Simulation summary

crystal & symmetry & case & theory & remark & result \\
\hline
CrCoPt6 & P4mm & +1% biaxial strain in the (001) plane & HSE06 hybrid DFT & - & electronic density of states near the Fermi level (within about 0.4 eV) 0.596 states/eV per atom; maximum local spin moment 3.454 μ_B \\
AlBNSb & P3m1 & - & DFT-LDA & - & electronic density of states near the Fermi level (within about 0.4 eV) 0.160 states/eV per atom \\
nickel platinum silicide (NiPt$_3$Si$_8$) & No. 221 & -1.2% biaxial strain in the (110) plane & DFT (PBEsol) & - & electronic density of states near the Fermi level (within about 0.4 eV) 0.325 states/eV per atom; half-trace of the in-plane stress tensor (compression negative) -1.164 GPa \\
tantalum cobalt germanide (TaCo$_4$Ge$_6$) & No. 121 & on the lattice of HfCo4Ge6 & r2SCAN meta-GGA & doubtful: the average over energy may be far from the value at the Fermi level itself, and can even change the other way & electronic density of states near the Fermi level (within about 0.4 eV) 0.500 states/eV per atom \\
V$_4$TiSSe$_9$ & No. 156 & - & DFT (PBEsol) & - & electronic density of states near the Fermi level (within about 0.4 eV) 0.643 states/eV per atom; spin polarization near the Fermi level 31.54 %; maximum local spin moment 1.125 μ_B \\
Ti$_3$MoSi$_4$C$_8$ & No. 160 & at 1.5 GPa & DFT-LDA & - & electronic density of states near the Fermi level (within about 0.4 eV) 0.239 states/eV per atom \\
Nb-W-Ta-Mo compound Nb$_3$W$_6$Ta$_2$Mo & No. 71 & at 4.5 GPa & TASK & - & electronic density of states near the Fermi level (within about 0.4 eV) 0.524 states/eV per atom \\
Ag-Cu-Au compound Ag$_2$CuAu$_9$ & No. 12 & +1.5% biaxial strain in the (100) plane & OFR2 & - & electronic density of states near the Fermi level (within about 0.4 eV) 0.268 states/eV per atom \\
W-Co compound W$_7$Co$_6$ & No. 166 & +2.4% biaxial strain in the (10-10) plane & DFT (PBEsol) & - & electronic density of states near the Fermi level (within about 0.4 eV) 0.944 states/eV per atom; E(ε) − E(0) 22.68 meV atom⁻¹; half-trace of the in-plane stress tensor (compression negative) 11.78 GPa \\
Si$_2$CAs$_4$ & No. 41 & - & DFT-LDA & - & electronic density of states near the Fermi level (within about 0.4 eV) 0.151 states/eV per atom \\
Mg-W-Pd compound Mg$_3$WPd$_{12}$ & No. 123 & at 12 GPa & DFT (PBEsol) & - & electronic density of states near the Fermi level (within about 0.4 eV) 0.689 states/eV per atom \\
beta-Mn-type Mo$_3$Al$_2$C & - & -1.5% biaxial strain in the (110) plane & DFT (PBEsol) & - & electronic density of states near the Fermi level (within about 0.4 eV) 0.646 states/eV per atom; E(ε) − E(0) 8.077 meV atom⁻¹; half-trace of the in-plane stress tensor (compression negative) -6.633 GPa \\
WTiMo2Te8 & Imm2, orthorhombic & - & r²SCAN+rVV10 & - & electronic density of states near the Fermi level (within about 0.4 eV) 0.394 states/eV per atom \\
NbWS$_2$Se$_2$ & No. 6 & +1.6% biaxial strain in the (001) plane & rev-vdW-DF2 & - & electronic density of states near the Fermi level (within about 0.4 eV) 0.392 states/eV per atom; E(ε) − E(0) 6.653 meV atom⁻¹; half-trace of the in-plane stress tensor (compression negative) 3.416 GPa \\
Tl-2212 (Ba$_2$CaCu$_2$Tl$_2$O$_8$) & - & - & WC & - & electronic density of states near the Fermi level (within about 0.4 eV) 0.149 states/eV per atom \\
Ir$_7$Ge$_2$Si$_2$ & No. 156 & on the lattice of Ni7Ge2Si2 & LAK & - & electronic density of states near the Fermi level (within about 0.4 eV) 0.375 states/eV per atom \\